At the TASK level, O_i point defect near the interface of a-HfO2 on a-Al2O3 (1.7 Å into the amorphous Al2O3 from interface 1, bonded to 2 Al + 1 Hf at charge +2, bonded to 3 Al at charge -2) (remark: one site in one model; shallow levels aren't counted; includes a wider rearrangement of the stack; the defect moves or rebonds away from this site; its depth differs with its charge) shows a stable defect charge at E_F − E_V = 0, with E_V that of a-HfO2 of 2 e and a stable charge state at the CBM of amorphous HfO2 of -2 e.